formula	space group	system	method	remark	result
In_3 on α-Al$_2$O$_3$(0001) with 15.3 μ-OH per nm² (hydroxylated surface)	-	lowest form found, unreacted with the surface	PBEsol	the same calculation in r2SCAN+rVV10 missed its lab check	binding energy per atom against isolated adatoms (positive if bound) 0.59 eV; energy to detach one atom as an isolated adatom 1.07 eV; binding energy per atom against free atoms (positive if bound) 1.46 eV
bilayer H-MoSTe (top, Te-Mo-S upward)/MoSe$_2$ (bottom) with stacking order AbA CbC	-	sites lettered from the bottom, anions in capitals, strained to a common lattice	rev-vdW-DF2 with spin-orbit coupling	not checked against measurements	valence band maximum relative to the vacuum above (at 0.09 of the way from Γ to K) -6.156 eV; share of the valence band maximum on layer 1 from the bottom 1 %; share of the valence band maximum on layer 2 from the bottom 99 %; conduction band minimum relative to the vacuum above (at K) -5.414 eV; share of the conduction band minimum on layer 1 from the bottom 100 %; share of the conduction band minimum on layer 2 from the bottom 0.00 %
F on O's site in amorphous In-Ga oxide (In:Ga = 2:1)	-	at an O site originally bonded to Ga at 1.90 Å, In at 2.14 Å, In at 2.20 Å, In at 2.43 Å, Fermi level at the conduction band minimum, against ½F2 and ½O2	HSE06	a learned potential made the glass; not checked against measurements; one site in one model; includes a lasting rearrangement of the glass	formation energy (charge -1) 2.27 eV
decomposition SiH$_2$I$_2$* → SiHI$_2$* + H* over MnP-structured RhSi (011), Si termination, axes b < a < c	-	-	r2SCAN+rVV10//rev-vdW-DF2	not checked against measurements	reaction energy (each species adsorbed separately) -1.56 eV
H$_2$S adsorbed on GaN(10$\bar{1}$0), with one F on each top Ga and one H on each top N	-	coverage 1.01 per nm², intact	r2SCAN+rVV10	-	shortest hydrogen bond (N-H···S, from the surface's H to the acceptor) 2.56 Å; largest change in S-H bond length on adsorption 0.004 Å
hexafluorobutadiene adsorbed on hydroxylated monoclinic ZrO2(-111), with 4.5 bridging OH per nm²	-	coverage 0.75 per nm², intact	ωB97M-V//r2SCAN+rVV10	not checked against measurements	adsorption energy (negative if bound) -1.47 eV
amorphous In-Ga-Zn oxide (In:Ga:Zn = 1:3:6)	-	Zn atom (bonded to 4 O at 1.92 to 2.04 Å), defect-free, quenched sample 1	LAK on r2SCAN geometries	such values missed their lab check; a learned potential made the glass	quadrupole coupling C_Q of ⁶⁷Zn 22.1 MHz
O vacancy in the vicinity of the a-InGaZnO$_4$/a-SiO$_2$ interface (model no. 2)	-	1.7 Å into the amorphous SiO2 from interface 1, at a site bonded to 2 Si, Fermi level at the VBM of amorphous InGaZnO4, against O2 molecules	r2SCAN	one site in one model; a nearby site is lower; a lower state of another sort isn't counted; includes a wider rearrangement of the stack; not converged with the cell's size; not checked against measurements	formation energy (charge +1) 4.84 eV
F occupying the oxygen site in a-InGaZnO$_4$	-	at an O site originally bonded to Ga at 1.83 Å, Zn at 1.93 Å, Zn at 1.96 Å	HISS	a learned potential made the glass; not checked against measurements; one site in one model	reaction energy of filling the O vacancy (negative if favourable) (from ½F2, charge 0 when empty and +1 when filled, Fermi level at the conduction band minimum) -4.29 eV; reaction energy of filling the O vacancy (negative if favourable) (from ½F2, charge +2 when empty and +1 when filled, Fermi level at the conduction band minimum) -4.39 eV
polar o-HfO$_2$ co-doped with cation-site V (6.25%) and anion-site N (3.12%)	-	stress-free, one quasi-random Hf30V2O62N2 cell, single domain, axis 1 the long one and 3 along the polarization as counted from fluorite	LDA	not checked against measurements	piezoelectric constant e33 -1.92 C/m²; piezoelectric constant e31 -2.36 C/m²; piezoelectric constant e32 -1.93 C/m²; piezoelectric constant e15 -0.44 C/m²; piezoelectric constant e24 0.66 C/m²
amorphous HfO$_2$ surface with an OH density of 6.7 nm⁻²	-	reaction O-H* + SiMe(NMe2)3 → O-SiMe(NMe2)2* + HNMe2 (SiMe(NMe2)3 = tris(dimethylamino)(methyl)silane), 1.19 nm² cell	rev-vdW-DF2//r2SCAN+rVV10	not checked against measurements; one patch of a glass that a learned potential made	reaction energy (from the separated reactants to the adsorbed products) -1.41 eV; reaction energy (from the separated reactants to the separated products) -0.91 eV; reaction energy (from the separated reactants to the separated products, with the surface annealed) -1.03 eV; desorption energy of the gaseous product 0.50 eV
pristine Cu(111)	-	As atom (bonded to 3 Cl, and to Cu of the surface) of intact adsorbed AsCl3, coverage 1.14 per nm²	RPBE ΔSCF on r2SCAN+rVV10 geometries	not checked against measurements; at best metastable, as a reacted form is lower	core-level As 3d5/2 binding-energy shift (relative to As bonded to 3 Cl in gaseous AsCl3, after adding the adsorbate-free surface's work function) -3.57 eV
single W atom adsorbed on Mo(110) at a biaxial strain of −1.5%	-	-	RPBE	not checked against measurements	hopping diffusion barrier in the easiest direction 0.671 eV
amorphous WO3 with 4.1 OH per nm² (a model of tungsten's native oxide)	-	reaction O-H* + Hf(NMe2)4 → O-Hf(NMe2)3* + HNMe2 (with further changes of bonds; Hf(NMe2)4 = tetrakis(dimethylamido)hafnium), 1.46 nm² cell, gas at 10 Pa	transition-state theory on optB88-vdW//r2SCAN+rVV10	r2SCAN+rVV10 missed its lab check on sticking probabilities; an upper limit; from a constrained structure, not a true saddle; includes a surface proton's move; one patch of a glass that a learned potential made; other bonds change too; with estimated vibrations	log10 of the net rate per site in s⁻¹, ignoring competing reactions (150 °C) 3.4; log10 of the net rate per site in s⁻¹, ignoring competing reactions (250 °C) 4.0; log10 of the net rate per site in s⁻¹, ignoring competing reactions (350 °C) 3.6; log10 of the net rate per site in s⁻¹, ignoring competing reactions (450 °C) 2.6
rock-salt AlN doped with 8.33 at.% In (cation basis)	-	stress-free, one quasi-random Al44In4N48 cell	HSE06 on r2SCAN+rVV10 geometries	not checked against measurements	highest filled level relative to the wurtzite phase's (aligned at the anions) 0.83 eV; lowest empty level relative to the wurtzite phase's (aligned at the anions) 1.40 eV
CHNH$_2$(ads) on the mixed Si–Ti termination of C54-TiSi$_2$(131) (unit cell edges a < b < c)	-	-	optB88-vdW//rev-vdW-DF2	the same calculation in rev-vdW-DF2 missed its lab check	formation energy (against CH4(g), NH3(g) and H2(g)) 0.37 eV
NH$_3$ over Ru(0001) partly covered by a (2×2) O adlayer of one-quarter monolayer in hcp threefold hollows	-	coverage 0.99 per nm², intact	r2SCAN+rVV10	not checked against measurements	adsorption energy (negative if bound) -1.65 eV
180° domain wall on the (100) plane in tetragonal BaTiO$_3$	-	at -2.5% biaxial strain across the polar axis	LDA on r2SCAN+rVV10 geometries	not checked against measurements; may not be converged with the cell's length	barrier for the whole wall to move one step 149.0 mJ/m²
amorphous In-Ga-Zn oxide (In:Ga:Zn = 5:1:6)	-	Zn atom (bonded to 4 O; to 5 O without the defect; 2.36 Å from the defect) at an O vacancy holding one H (charge +1; as H on metal; the missing O was bonded to 1 In and 3 Zn; nearest metals Zn at 1.8 Å, In at 2.1 Å, Zn at 2.4 Å, Zn at 2.4 Å and In at 3.6 Å)	r2SCAN	such values missed their lab check; a learned potential made the glass	quadrupole coupling C_Q of ⁶⁷Zn 26.7 MHz; field-gradient asymmetry η 0.78
beta-Si3N4	P63/m	vanadium (V, which isn't a vacancy) on Si's site, net spin 1 μB at charge 0 and 2 μB at charge -1	HSE06	-	mass-weighted displacement ΔQ between the charge states (0/-1) 1.05 amu^½ Å; largest displacement of an atom between the charge states (0/-1) 0.11 Å
SiMe3(OH) adsorbed on Si(100)-(2×1), with one Cl on each dimer atom	-	coverage 0.85 per nm², intact	r2SCAN+rVV10	not checked against measurements	adsorption energy (negative if bound) -0.33 eV
O⁺ fragment ion production via e⁻ + ReO$_3$H → ReO$_2$H + O⁺ + 2e⁻ in the gas phase	-	-	r2SCAN-D4//ωB97X-D3(BJ)	not checked against measurements; a ground state's spin is unsure	thermochemical threshold energy at 0 K 20.67 eV
amorphous TiO$_2$ surface with an OH density of 4.1 nm⁻²	-	HfCl4 adsorbed on a full inhibitor layer of trimethoxy(propyl)silane (bound by Si(nPr)(OMe)3 + H* → SiC5H13O2* + CH4O; 2.0 per nm²), 1.46 nm² cell	transition-state theory on HSE06-D3(BJ)//r2SCAN+rVV10	not checked against measurements; it binds more strongly between the inhibitors; one patch of a glass that a learned potential made; with estimated vibrations	Arrhenius activation energy of molecular desorption (250 °C) 1.41 eV; log10 of the rate constant of molecular desorption in s⁻¹ (150 °C) 1.7; log10 of the rate constant of molecular desorption in s⁻¹ (250 °C) 4.9; log10 of the rate constant of molecular desorption in s⁻¹ (350 °C) 7.1
a-Al$_2$O$_3$ on a-InGaZn$_4$O$_7$	-	O atom (bonded to 1 Sn at 1.97 Å, 1 In at 2.15 Å and 2 Zn at 2.15 to 2.25 Å; bonded to the added Sn; 3.6 Å into the amorphous InGaZn4O7 from the interface) at Sn on Zn's site with added H (charge +3; 3.3 Å into the amorphous InGaZn4O7 from the interface) in a stack	HSE06 ΔSCF	atoms' shifts narrowly missed their lab check; one small model of the interface	core-level O 1s binding-energy shift (relative to the mean line inside the amorphous InGaZn4O7 without the defect) 1.40 eV